Calculated properties

Compound  Symmetry  Case  Method  Remark  Result
clean C54-TiSi2(001) surface  -  reaction SiMe2(NMe2)2 → C6H17N2Si* + H* (by C-H scission; SiMe2(NMe2)2 = bis(dimethylamino)dimethylsilane), 1.57 nm² periodic slab model  rev-vdW-DF2//r2SCAN+rVV10  not checked against measurements; other bonds change too; the slab has a lower form  adsorbed-product state energy with respect to the isolated reactants -0.74 eV
methylated a-SiO2 (SiOCH model) with 2.8 Si-CH3 and 1.4 OH per nm²  -  reaction Ru(tmm)(CO)3 → Ru(tmm)(CO)2* + CO (Ru(tmm)(CO)3 = tricarbonyl(trimethylenemethane)ruthenium) at a full inhibitor layer of benzoic acid (bound by PhCOOH + OH* → C7H5O2* + H2O; 0.7 per nm²), 1.45 nm² surface unit cell, gas-phase pressure of 10 Pa  transition-state theory on optB88-vdW//r2SCAN+rVV10  not checked against measurements; one patch of a glass that a learned potential made; the slab may have a lower form; with estimated vibrations  Arrhenius activation energy for reaction from the adsorbed state (250 °C) 1.59 eV; lg(k/s⁻¹) for the reaction starting from the adsorbed state, 250 °C -2.2; log kb (base 10, backward reaction, s⁻¹) at 250 °C 8.9; EA (Arrhenius) for volatile product desorption at 250 °C 0.42 eV; log10 k in s⁻¹ for the product desorption step at 250 °C 10.0; base-10 logarithm of the reactive sticking coefficient, 250 °C -13.2
Mo(110), with half a layer of O in threefold hollows (2×1)  -  C atom (bonded to H, 2 C and Mg; C-C 1.39 to 1.44 Å, C-Mg 2.40 Å) of intact adsorbed MgCp2, coverage 0.89 per nm²  r2SCAN+rVV10  partly dissociated, with a bond stretched by over 18%  bond distance R(C–H) 1.08 Å; vertical distance above the highest heavy atom of the adsorbate-free surface 2.7 Å
m-ZrO2  -  H_i-H_i associate, charge +1, spin 1/2, about C1 symmetry, nucleus: Zr with 7 O at 2.04 to 2.32 Å, 4.0 Å from the atom with the most spin  HSE06  hardly checked against measurements for such a metal; this charge is never the stable one; much of the isotropic part may be the PAW potential's error; the isotropic part is numerically unsure by about 3 MHz; the orbital term is left out, and may be large; the isotropic part lacks core polarization  ⁹¹Zr Fermi contact term A_iso 6.12 MHz
As in place of one Al atom 5.5 Å below the Al-terminated γ-TiAl(110) surface  -  indices of the four-atom cell  rev-vdW-DF2  this method missed its lab check on pure metals  reaction energy of As-for-Al substitution by AsH3 gas, with 3/2 H2(g) and solid Al as by-products -1.13 eV
InGaZnO4 in a low-density amorphous state at 4.75 g/cm³  -  In atom (bonded to 5 O at 2.04 to 2.28 Å), pristine, quenched model 2  LAK on r2SCAN geometries  such values missed their lab check, which had only other elements; a learned potential made the glass  ¹¹⁵In NMR quadrupolar coupling parameter C_Q -315 MHz
amorphous SiO2 (OH/Si = 1/6, modeled as Si36O75H6)  -  one H2O molecule, saddle point at a single cell's diffusion bottleneck, in an Si12O12 ring, centered 2.13 Å from the closest atom of the guest-free glass, closest contact d(H–O) = 1.93 Å  r2SCAN+rVV10  the glass is a bond-switching model; a lower path may be missing  7th highest guest harmonic frequency in the frozen-host approximation 310 cm⁻¹; 8th highest guest harmonic frequency in the frozen-host approximation 210 cm⁻¹
D019 ZrNi3  P63/mmc  crystal structure from r2SCAN  HSE06 + Boltzmann transport with a constant mean free path  the same calculation in r2SCAN missed its lab check; so anisotropic that a polycrystal's value can lie far from the mean  apparent carrier concentration from the magnitude of the mean Hall coefficient at 295 K 4.97 ×10²² cm⁻³; Hall mobility per nanometre of carrier mean free path (T = 295 K) 0.498 cm² V⁻¹ s⁻¹